Crystal & Space group & Case & Method & Result \\
\hline
Zn$_5$TeSe$_4$ & I$\bar{4}$m2, no. 119 & - & r²SCAN with spin–orbit coupling & undoped Seebeck coefficient α at 900 K (scattering rate ∝ DOS) -774 uV/K \\
SC16 GaAs & - & - & DFT (r2SCAN) & Ga root mean square displacement (1D RMSD) at 0 K 0.044 Å; As root mean square displacement (1D RMSD) at 0 K 0.040 Å \\
RbVO$_2$(IO$_3$)$_2$ & P$\bar{1}$, no. 2 & - & DFT (r2SCAN) & mean vibrational wavenumber of the Rb sublattice 71 cm^-1; mean vibrational wavenumber of the V sublattice 375 cm^-1; mean vibrational wavenumber of the I sublattice 190 cm^-1; mean vibrational wavenumber of the O sublattice 419 cm^-1 \\
SrAgSF & P4/nmm & - & DFT (r2SCAN) & % change in a per 1% change in cell volume 0.26; Δc/c (%) per 1% ΔV/V 0.47 \\
GeSbSe & Pnna, no. 52 & evaluated at temperature T = 600 K & r²SCAN+rVV10 & lattice thermal conductivity (κ$_l$) along [100] 1.1 W/m·K; κ$_L$ along b 1.3 W/m·K; κ$_{lat}$ (c axis) 0.30 W/m·K \\
Ti5VC6 & C2/m & - & DFT (r2SCAN) & % change in a per 1% change in cell volume 0.33; percent change in lattice parameter b per 1% change in volume 0.33; Δc/c (%) per 1% ΔV/V 0.33 \\
NaSbP$_2$S$_6$ & P2$_1$, no. 4 & conduction-band electrons & r²SCAN with spin–orbit coupling & thermoelectric power at 600 K and a carrier density of 1e+18 cm⁻³ -690 uV/K; thermoelectric power at 600 K and a carrier density of 1e+19 cm⁻³ -492 uV/K; thermoelectric power at 600 K and a carrier density of 1e+20 cm⁻³ -295 uV/K; thermoelectric power at 600 K and a carrier density of 1e+21 cm⁻³ -106 uV/K \\
AgCdInSe$_3$ & Cm, no. 8 & - & r²SCAN+rVV10 & average self-force constant of Ag 51 N/m; average self-force constant of Cd 88 N/m; average self-force constant of In 135 N/m; average self-force constant of Se 118 N/m \\
pyrite-type OsSe$_2$ & - & - & DFT (r2SCAN) & average self-force constant of Os 313 N/m; average self-force constant of Se 233 N/m \\
Zn$_2$TeSe & R3m, no. 160 & - & r²SCAN+rVV10 & Zn root mean square displacement (1D RMSD) at 298 K 0.119 Å; Te root mean square displacement (1D RMSD) at 298 K 0.103 Å; Se root mean square displacement (1D RMSD) at 298 K 0.101 Å \\
NiGeSbO$_6$ & P$\bar{3}$1c, no. 163 & - & r²SCAN+U & Ni root mean square displacement (1D RMSD) at 298 K 0.073 Å; Ge root mean square displacement (1D RMSD) at 298 K 0.064 Å; Sb root mean square displacement (1D RMSD) at 298 K 0.061 Å; O root mean square displacement (1D RMSD) at 298 K 0.076 Å \\
NaCuO$_2$ & C2/m, no. 12 & evaluated at temperature T = 300 K & DFT (r2SCAN) & ω at 50% κ$_{ph}$ accumulation 121 cm^-1; ω at 90% κ$_{ph}$ accumulation 259 cm^-1 \\